Computed values

According to r2SCAN+rVV10, CsKGeSe₂S in C2/m has an average Bader charge of Cs of 0.80 e, an average Bader charge of K of 0.83 e, an average Bader charge of Ge of 1.20 e, an average Bader charge of Se of -0.94 e and an average Bader charge of S of -0.94 e. At the r2SCAN+rVV10 shifted to the HSE06 gap level, Fr2KNbTe4 in I-42m shows a real part of the refractive index at 589 nm with the electric field perpendicular to c of 2.90 and a refractive index n_c at 589 nm of 2.93. According to r2SCAN+U, AgBiCoF₆ in P3̄1c has an electric field gradient V_zz at Ag of 3.09 ×10²¹ V/m², an asymmetry parameter of the electric field gradient at Ag of 0.00, an electric field gradient V_zz at Bi of 20.5 ×10²¹ V/m², an asymmetry parameter of the electric field gradient at Bi of 0.00, a modulus of the bismuth nuclear quadrupole coupling e²Qq/h of 209 MHz and a max. NQR freq. (Bi) of 34.9 MHz. According to r2SCAN+rVV10, Ba₄Bi₂N in I4/mmm has a number of 5p electrons per barium atom in filled states of 6.0, a centroid of the occupied Ba 5p PDOS (E_F = 0) of -13.13 eV, a number of 6s electrons per bismuth atom in filled states of 1.8, a centroid of the occupied Bi 6s PDOS (E_F = 0) of -9.25 eV, a number of 6p electrons per bismuth atom in filled states of 4.7 and a centroid of the occupied Bi 6p PDOS (E_F = 0) of -0.70 eV. At the r2SCAN+rVV10 level, C₁₆H₁₆O₇ in Fdd2 shows an energy separation between the two highest valence bands of 0.00 eV. At the r2SCAN level, Ti₂FeRh₂CuAl₂ in P4̄m2 shows an average Bader charge of Ti of 1.43 e, an average Bader charge of Fe of -0.82 e, an average Bader charge of Rh of -2.23 e, an average Bader charge of Cu of -0.81 e and an average Bader charge of Al of 1.62 e. According to r2SCAN, MnNiRhZn in F4̄3m has a Mn 3d contribution to N(E_F) in states per eV per Mn atom of 0.38, a Ni 3d contribution to N(E_F) in states per eV per Ni atom of 0.27, a Rh 4d contribution to N(E_F) in states per eV per Rh atom of 0.37 and a Zn 3d contribution to N(E_F) in states per eV per Zn atom of 0.011. At the r2SCAN shifted to the HSE06 gap level, Na₅PuO₄ in C2/m shows a n_∞ of 2.59, a high-frequency dielectric constant ε_∞ of 6.73, a refractive index n (λ = 589 nm) of 1.28, a Δn (long-wavelength limit) of 1.030, a birefringence value (Δn) at λ = 589 nm of 0.701 and an energy at which direct absorption first reaches 1 per micrometre of 0.71 eV. According to r2SCAN+rVV10, C6H5NO7PbS in P-1 has a computed lowest direct bandgap including spin-orbit interaction of 2.27 eV. At the r2SCAN+U level, NaTl₄Np₃O₁₂ in I4/mmm shows a mean atomic volume of 16 Å³/atom. At the r2SCAN level, Sr2AlSi in Amm2 shows a G-modulus of 29.0 GPa, a Young's modulus of elasticity of 69.5 GPa, a Poisson's ratio ν of 0.20, a calculated density of 3.13 g cm⁻³, a bulk modulus of 38.0 GPa and a universal anisotropy index A^U of 0.23. According to r2SCAN+rVV10, Ba4O3 in R-3m (remark: elastically unstable) has an elastic modulus c11 of 79.3 GPa, an elastic modulus c12 of 32.2 GPa, an elastic modulus c13 of 24.6 GPa, an elastic modulus c33 of 73.6 GPa, an elastic modulus c44 of -0.5 GPa and an elastic modulus c14 of -0.3 GPa.